Calculated properties

## BiCsK₃O₁₂Ta₃ (R-3m)
MACE-MPA-0 (machine-learned potential) results
incompressibility: 137 GPa

## chalcopyrite AgAlSe2 (I-42d), Li substituting for Ag, 1 in 8
DFT-r2SCAN results
lattice parameter along the a axis: 5.985 Å
c-axis length: 10.90 Å
doped-site bond distance d_avg, averaged over the 4 nearest neighbours: 2.583 Å
change in average atomic volume: -0.675 %